DFT results

hydroxylated cubic bixbyite Y$_{2}$O$_{3}$(111) (3.1 bridging OH/nm²), surface Y atom (bonded to 6 O, and to Cl of the adsorbate; 1.5 Å below the adsorbate-free surface's top heavy atom; one of 4 alike) beside reacted HfCl4 (split into Cl3Hf (on O and Y) and Cl (on Y)), coverage 0.52 per nm²
functional: HSE06 ΔSCF on r2SCAN+rVV10 geometries
remark: its lab check passed, but had no case like this; its calibration, in a metal, may not carry over; other products may be lower; less sure for a transition metal in a compound
Y 3d5/2 core-level binding energy (CLBE, from the surface's pre-adsorption vacuum level, aligned to one measured peak): 160.45 eV